formula	space group	system	theory	remark	atomic volume [Å^3/atom]
WGe2	I4/mmm	uniaxial strain ∥ [100]: +0.75%	r2SCAN+SOC	-	15
MgYScHfO6	R3	-	r2SCAN+rVV10	-	12
CaSnSSe	Pmm2	-	LDA	-	24
Nb6Cu3Ag	Amm2	(010) plane strained biaxially by -0.75%	PET-OMat-S (machine-learned potential)	-	16
Cu3Ga	Fm-3m	-	PET-OMat-S (machine-learned potential)	-	13
Bi2Si2O7	C2/m	P = 3 GPa	mBEEF	-	14
SrCuAgGeS3Se	P1	-	HISS	doubtful: this method may have relaxed the cell to another structure than the given one	22
CrMoNi8	P4/m	-	r2SCAN	-	11
NbNi2Ag	P4/mmm	-	r2SCAN+rVV10	-	14
HfCoNiSi3	R3m	(0001) plane strained biaxially by -1%	r2SCAN	-	14
La2RuSe	R-3m	-	r2SCAN	-	28
Ba3Sn2O7	Cmmm	-	MACE-MPA-0 (machine-learned potential)	-	17